Task: estimate the rev-vdW-DF2 result for Sb_3 on clean Si(100)-p(2×2) with buckled dimers (lowest total energy among the structures sampled, no cluster-surface reaction) (remark: the same calculation in r2SCAN+rVV10 missed its lab check; the intact adatom is only metastable).
Answer: −E_form per atom of the adsorbed cluster, relative to isolated adatoms (positive = stable) 0.39 eV and energy to remove one atom from the cluster as an isolated adatom -0.36 eV